DFT results

r²SCAN predicts that Pt₂Mo₂SSe₄Te₃ (Pm, #6) (remark: doubtful: it includes the strain energy of another functional's geometry) has an excess enthalpy over a mechanical mixture of Pm Mo₄SSe₄Te₃ and Pm Pt₄SSe₄Te₃ of 76.22 meV per atom.